{"formula": "C on O's site with added H near the interface of amorphous HfO2 on amorphous In3GaZn2O8", "case": "6.4 Å into the amorphous In3GaZn2O8 from interface 2", "xc": "TASK", "remark": "one site in one model; one charge is only metastable; the passivant doesn't stay bonded at the defect; includes a wider rearrangement of the stack; the same calculation in HSE06 missed its lab check", "+5/+4 CTL referenced to the VBM of amorphous In₃GaZn₂O₈ [eV]": 3.41}